(1 1 0) V5CoPt4 surface (P4/mmm), slab thickness = 7.5 Å / DFT-r2SCAN / density of states within about 0.2 eV of the Fermi energy: 1.172 states/eV per atom
rock-salt HfC, substitutional sodium impurity at the hafnium site (NaHf), substitution level 1/16 / DFT-r2SCAN / ΔE_sub: 7.24 eV
(0 0 1) ScCuSe2 surface (C2/m), slab thickness = 11.7 Å / r²SCAN+SOC (remark: doubtful: it includes the strain energy of another functional's geometry) / surface energy σ: 0.27 J/m²
ZnMoO4 (C2/m), neutral krypton in an interstitial position (Kr_{i}), vs. pure elements, 24 atoms/cell / PET-MAD-S 1.6 (machine-learned potential) / defect formation energy: 2.63 eV
CuInSn (R-3m) / DFT-PBEsol / density of states within about 0.2 eV of the Fermi energy: 0.378 states/eV per atom
Pd7Ni (Fm-3m), neutral missing palladium atom (VPd) (next to 12 Pd), calculated in a cell of 32 atoms / DFT-PBEsol / density of states within about 0.4 eV of the Fermi energy: 1.584 states/eV per atom / near-E_F spin polarization: -28.31 % / maximum atom-resolved spin moment: 0.945 μB
Ba2AgSbO6 (I4/m) / MS0 (remark: doubtful: it includes the strain energy of another functional's geometry) / formation energy from the elements: -1.91 eV/atom
(11-20) Hf2ZrSiC4 surface (P3m1), slab thickness = 8.7 Å / HSE12s (remark: doubtful: it includes the strain energy of another functional's geometry) / surface energy σ: 1.72 J/m²
(1 0 0) Au6Sn3Bi surface (Cmc21), slab thickness = 9.3 Å / DFT-HSE06 / density of states within about 0.2 eV of the Fermi energy: 0.277 states/eV per atom
Co3Cu4 (R3m) / MEAM (force field) / polycrystalline shear modulus in the Voigt-Reuss-Hill approximation: 62.52 GPa / E_Hill: 167.8 GPa / elastic tensor component C11: 281.4 GPa / elastic tensor component C12: 133.9 GPa / elastic tensor component C13: 122.2 GPa / elastic tensor component C33: 273.2 GPa
GaAlP2 (P3m1), In substituting for Al (site 3 of 4), 1 in 16 / DFT-r2SCAN / a: 3.864 Å / c-axis lattice parameter: 25.44 Å / mean distance between the dopant and its 4 nearest neighbours: 2.501 Å / volume change per atom: 0.697 %
Ni2In3 (P-3m1), substitutional copper impurity at the indium site (CuIn) (11-fold site), substitution level 1/18 / DFT-PBEsol (remark: doubtful) / ΔE_sub: 0.68 eV
BaTi4O6 (P4/mmm), neutral missing oxygen atom (VO) (4-fold site), vs. pure elements, 33 atoms/cell / DFT-r2SCAN / defect formation energy: 7.00 eV
ordered CaAl3.5Ga0.5 (C222) / DFT-r2SCAN / formation energy from the elements: -0.24 eV/atom
HfZr2SnSe8 (P-3m1), substitutional vanadium impurity at the tin site, substitution level 1/4 / rMS-RPBEl (remark: doubtful: the moment doesn't fit the electron count, so bands are partly filled on this k-mesh) / total spin magnetic moment of the cell: 1.222 μB / maximum atom-resolved spin moment: 1.457 μB
Ta5NbC6 (P-3m1), neutral boron in an interstitial position (B_{i}), vs. pure elements, 48 atoms/cell / BLYP (remark: doubtful: it includes the strain energy of another functional's geometry) / defect formation energy: 4.18 eV
Be2H3BO5 (P1), nanosheet, 1-layer slab / DFT (LDA) / computed minimum direct band gap: 3.525 eV
V4Al5 (I4/mmm), substitutional niobium impurity at the vanadium site (Nb_{V}), substitution level 1/12 / DFT-r2SCAN / a: 8.502 Å / c-axis lattice parameter: 3.593 Å / mean distance between the dopant and its 12 nearest neighbours: 2.772 Å / volume change per atom: 1.443 %
Y7AuO12 (C2/c), widely separated impurity pair / GAM (remark: doubtful: it includes the strain energy of another functional's geometry) / energy of the pair relative to the two isolated defects: 0.007 eV
ordered SrHf0.75Zr0.25O3 (P-1), substitutional arsenic impurity at the oxygen site (AsO) (site 6 of 6), substitution level 1/24 / MACE-MPA-0 (machine-learned potential) / ΔE_sub: 7.95 eV
Nb4CrFeB4 (P4/m) / DFT-HSE06 / net magnetization: 0.22 μB per atom
(1 0 0) CsNa2TaS4 surface (I-42m), slab thickness = 3.6 Å / DFT-PBEsol / surface energy σ: 0.26 J/m²
LaYMn4Si4 (P4/mmm), neutral antisite silicon on the manganese sublattice (SiMn), calculated in a cell of 30 atoms / DFT-HSE06 / density of states within about 0.4 eV of the Fermi energy: 0.377 states/eV per atom / near-E_F spin polarization: -38.46 % / total spin magnetic moment of the cell: 39.52 μB / maximum atom-resolved spin moment: 3.759 μB
LaB2C (R-3m) / TM / density of states within about 0.4 eV of the Fermi energy: 0.305 states/eV per atom
Li2CuSn2, (001)-oriented film, roughly 10 angstroms thick / SCAN+rVV10 / computed E_g: 0.00 eV
Ti2CoNiSi2 (Pmc21) / r²SCAN+rVV10 / formation energy from the elements: -0.83 eV/atom
(10-10) Y3PTe2 surface (P-3m1), slab thickness = 7.1 Å / SCAN+rVV10 / density of states within about 0.2 eV of the Fermi energy: 0.660 states/eV per atom
La2Rh4AlGe3 (P-4m2), neutral missing rhodium atom (VRh) (site 3 of 3), vs. pure elements, 30 atoms/cell / rev-vdW-DF2 (remark: doubtful: it includes the strain energy of another functional's geometry) / defect formation energy: 1.43 eV
(1 0 0) perovskite GdTiO3 surface, slab thickness = 8.4 Å / DFT-r2SCAN / maximum atom-resolved spin moment: 6.834 μB
ordered Cs0.2Rb0.8I (Immm) / PET-OMat-S (machine-learned potential) / lowest Γ-point phonon frequency excluding acoustic modes (imaginary reported as negative): 21.29 1/cm
(1 1 0) LaYInGa surface (F-43m), slab thickness = 7.9 Å / MACE-MPA-0 (machine-learned potential) / surface energy σ: 0.82 J/m²
Co3NiO8 (R-3m), neutral O vacancy (next to 2 Co and 1 Ni), 24-atom cell / r²SCAN+rVV10 (remark: doubtful: the cells may differ in a second way, such as a distortion that only some of them made, so their differences needn't come from the stated change) / density of states within about 0.4 eV of the Fermi energy: 0.356 states/eV per atom / near-E_F spin polarization: -71.43 % / maximum atom-resolved spin moment: 0.909 μB